Calculated properties

Calculations on a single Mo adatom on Cu(100) with 0.25 ML Sb substituted into the top layer with transition-state theory on RPBE (remark: not checked against measurements; the adatom is metastable, as it's lower once it enters or rearranges the surface; the added element's arrangement is assumed; the prefactor is assumed, and may be tenfold off; only a scale, as the barrier is under 3 kT) yield an adatom-surface atom exchange rate per path at 25 °C of 3.5e+12 s⁻¹, an adatom-surface atom exchange rate per path at 100 °C of 4.9e+12 s⁻¹, an adatom-surface atom exchange rate per path at 250 °C of 7.8e+12 s⁻¹ and an adatom-surface atom exchange rate per path at 400 °C of 1.1e+13 s⁻¹.